DFT-r2SCAN predicts that an O atom (bonded to 3 In and 1 Ga; 3.37 Å from the defect) at an O vacancy (charge 0; the missing O was bonded to 3 In and 1 Ga; nearest metals In at 1.5 Å, Ga at 1.8 Å, In at 2.6 Å, In at 2.7 Å and Ga at 3.2 Å) in low-density non-crystalline InGaZnO4 (mass density 5.53 g/cm³) (remark: such values missed their lab check; a learned potential made the glass; includes a lasting rearrangement of the glass) has a ¹⁷O NMR quadrupolar coupling parameter C_Q of -2.23 MHz and an EFG asymmetry parameter η of 0.36.